C8H7NO2 (P2_1)
functional: r²SCAN+rVV10
N 2p orbital occupancy per atom: 3.6
occupied N 2p band center relative to the valence band maximum: -6.17 eV

C22H32CoN2O10 (P1)
functional: r²SCAN+rVV10
C 2p orbital occupancy per atom: 2.7
occupied C 2p band center relative to the valence band maximum: -5.55 eV
O 2p orbital occupancy per atom: 4.8
occupied O 2p band center relative to the valence band maximum: -4.83 eV

Ni5Sb (Cmme)
functional: r2SCAN
Ni 3d orbital occupancy per atom: 8.9
occupied Ni 3d band center relative to the Fermi level: -2.02 eV
Sb 5s orbital occupancy per atom: 1.6
occupied Sb 5s band center relative to the Fermi level: -11.23 eV
Sb 5p orbital occupancy per atom: 3.6
occupied Sb 5p band center relative to the Fermi level: -5.45 eV

LaPd5Si2 (Immm)
functional: r2SCAN
Si 3p orbital occupancy per atom: 2.7
occupied Si 3p band center relative to the Fermi level: -4.08 eV

ScRhGa4 (Cmcm)
functional: r2SCAN
Sc 3d orbital occupancy per atom: 1.8
occupied Sc 3d band center relative to the Fermi level: -2.03 eV
Rh 4d orbital occupancy per atom: 8.4
occupied Rh 4d band center relative to the Fermi level: -3.00 eV
Ga 4s orbital occupancy per atom: 1.1
occupied Ga 4s band center relative to the Fermi level: -6.63 eV

Na3In3SnS8 (R-3m)
functional: r2SCAN
In 5s orbital occupancy per atom: 0.9
occupied In 5s band center relative to the valence band maximum: -5.52 eV
In 5p orbital occupancy per atom: 1.5
Sn 5s orbital occupancy per atom: 1.1
occupied Sn 5s band center relative to the valence band maximum: -7.16 eV
Sn 5p orbital occupancy per atom: 2.0

K4Cd2PbSn (Amm2)
functional: r2SCAN
K 3p orbital occupancy per atom: 6.0
occupied K 3p band center relative to the valence band maximum: -15.39 eV
Cd 4d orbital occupancy per atom: 10
occupied Cd 4d band center relative to the valence band maximum: -9.02 eV
Pb 6s orbital occupancy per atom: 1.8
occupied Pb 6s band center relative to the valence band maximum: -8.11 eV

BiZnCrO5 (P21/c)
functional: r²SCAN+U
Bi 6s orbital occupancy per atom: 1.7
occupied Bi 6s band center relative to the valence band maximum: -9.28 eV
Bi 6p orbital occupancy per atom: 1.3
occupied Bi 6p band center relative to the valence band maximum: -4.63 eV
Zn 3d orbital occupancy per atom: 9.9
occupied Zn 3d band center relative to the valence band maximum: -5.58 eV

Fr2TlBiCl6 (P21/c)
functional: r²SCAN+rVV10
Cl 3p orbital occupancy per atom: 5.6
occupied Cl 3p band center relative to the valence band maximum: -2.68 eV

Ca2Au7 (Cmcm)
functional: r2SCAN
Au 5d orbital occupancy per atom: 9.8
occupied Au 5d band center relative to the Fermi level: -4.52 eV

Sc3Pt2Au (P4/mmm)
functional: r2SCAN
Sc 3d orbital occupancy per atom: 1.8
occupied Sc 3d band center relative to the Fermi level: -2.87 eV
Pt 5d orbital occupancy per atom: 9.0
occupied Pt 5d band center relative to the Fermi level: -3.84 eV
Au 5d orbital occupancy per atom: 9.6
occupied Au 5d band center relative to the Fermi level: -5.14 eV

LaNiPdAl (R3m)
functional: r2SCAN
La 5d orbital occupancy per atom: 2.1
occupied La 5d band center relative to the Fermi level: -2.37 eV
La 4f orbital occupancy per atom: 0.2
occupied La 4f band center relative to the Fermi level: -1.91 eV
Ni 3d orbital occupancy per atom: 8.9
occupied Ni 3d band center relative to the Fermi level: -1.74 eV

Ag2FeGeSe4 (Pmn2_1)
functional: r2SCAN
Ag 4d orbital occupancy per atom: 9.8
occupied Ag 4d band center relative to the valence band maximum: -3.65 eV
Fe 3d orbital occupancy per atom: 6.4
occupied Fe 3d band center relative to the valence band maximum: -3.08 eV
Ge 4s orbital occupancy per atom: 1.3
occupied Ge 4s band center relative to the valence band maximum: -9.94 eV

C22H24Cd2N10O12S2 (P-1)
functional: r²SCAN+rVV10
N 2p orbital occupancy per atom: 2.9
occupied N 2p band center relative to the valence band maximum: -4.69 eV
H 1s orbital occupancy per atom: 0.6
occupied H 1s band center relative to the valence band maximum: -5.22 eV
S 3p orbital occupancy per atom: 3.9
occupied S 3p band center relative to the valence band maximum: -2.32 eV

TiV3(PO4)6 (R3)
functional: r²SCAN+U
Ti 3d orbital occupancy per atom: 1.8
occupied Ti 3d band center relative to the valence band maximum: -4.90 eV
V 3d orbital occupancy per atom: 2.8
occupied V 3d band center relative to the valence band maximum: -4.90 eV
P 3p orbital occupancy per atom: 1.0
occupied P 3p band center relative to the valence band maximum: -6.21 eV

LaBiO2S (P2_1/m)
functional: r2SCAN
La 5d orbital occupancy per atom: 1.3
occupied La 5d band center relative to the valence band maximum: -2.71 eV
La 4f orbital occupancy per atom: 0.2
occupied La 4f band center relative to the valence band maximum: -1.79 eV
Bi 6s orbital occupancy per atom: 1.8
occupied Bi 6s band center relative to the valence band maximum: -8.79 eV

Sr4N2BrCl (P2/m)
functional: r2SCAN
N 2p orbital occupancy per atom: 4.9
occupied N 2p band center relative to the valence band maximum: -0.33 eV
Br 4p orbital occupancy per atom: 5.7
occupied Br 4p band center relative to the valence band maximum: -4.37 eV
Cl 3p orbital occupancy per atom: 5.8
occupied Cl 3p band center relative to the valence band maximum: -4.66 eV

C6H8AgIN2 (P-1)
functional: r²SCAN+rVV10
H 1s orbital occupancy per atom: 0.6
occupied H 1s band center relative to the valence band maximum: -6.34 eV
I 5p orbital occupancy per atom: 5.5
occupied I 5p band center relative to the valence band maximum: -1.81 eV

Cs2PaNpS4 (P2/m)
functional: r²SCAN+rVV10
Cs 5p orbital occupancy per atom: 5.9
occupied Cs 5p band center relative to the Fermi level: -10.40 eV
Pa 6d orbital occupancy per atom: 2.5
Pa 5f orbital occupancy per atom: 1.8
occupied Pa 5f band center relative to the Fermi level: -1.35 eV
Np 6d orbital occupancy per atom: 2.0

NaNi4(CO3)3(OH)3·3H2O (P6_3)
functional: r²SCAN+U+rVV10
O 2p orbital occupancy per atom: 4.9
occupied O 2p band center relative to the valence band maximum: -3.96 eV

KIn5S8 (C2/m)
functional: r2SCAN
K 3p orbital occupancy per atom: 6.0
occupied K 3p band center relative to the valence band maximum: -13.32 eV
In 5s orbital occupancy per atom: 0.9
occupied In 5s band center relative to the valence band maximum: -5.60 eV
In 5p orbital occupancy per atom: 1.5
S 3p orbital occupancy per atom: 4.7

Tl2CdSnS4 (I-42m)
functional: r²SCAN+rVV10
Tl 6s orbital occupancy per atom: 1.8
occupied Tl 6s band center relative to the valence band maximum: -4.43 eV
Tl 6p orbital occupancy per atom: 1.0
Cd 4d orbital occupancy per atom: 10
occupied Cd 4d band center relative to the valence band maximum: -8.29 eV
Sn 5s orbital occupancy per atom: 1.2

BaAuGe2 (Cmcm)
functional: r2SCAN
Ba 5p orbital occupancy per atom: 6.0
occupied Ba 5p band center relative to the Fermi level: -13.50 eV
Au 5d orbital occupancy per atom: 9.6
occupied Au 5d band center relative to the Fermi level: -5.11 eV
Ge 4s orbital occupancy per atom: 1.6
occupied Ge 4s band center relative to the Fermi level: -8.26 eV

WSe6ICl6 (P-1)
functional: r²SCAN+U+rVV10
W 5d orbital occupancy per atom: 4.1
Se 4p orbital occupancy per atom: 3.9
occupied Se 4p band center relative to the valence band maximum: -2.95 eV
I 5p orbital occupancy per atom: 4.9
occupied I 5p band center relative to the valence band maximum: -1.81 eV
Cl 3p orbital occupancy per atom: 5.4